PBEsol gives Cu2MgS2SeSiTe [P1] (remark: doubtful) an average high-frequency dielectric constant of 8.435 and a polarization-averaged long-wavelength refractive index of 2.904.